CoFe3 (Cmmm, #65), (010) surface plane, t_film = 4.0 Å; DFT-PBE; total magnetic moment per atom 2.47 μB per atom
Cd2HgF6 (Immm), (100) surface, 5.8 Å film; DFT-PBEsol; electron affinity (EA) 5.18 eV